First-principles data

## Ca$_{2}$TeAt$_{2}$ (space group P$\bar{3}$m1)
r2SCAN+rVV10 results
mean Bader charge on calcium atoms: 1.48 e
mean Bader charge on tellurium atoms: -1.49 e
mean Bader charge on astatine atoms: -0.74 e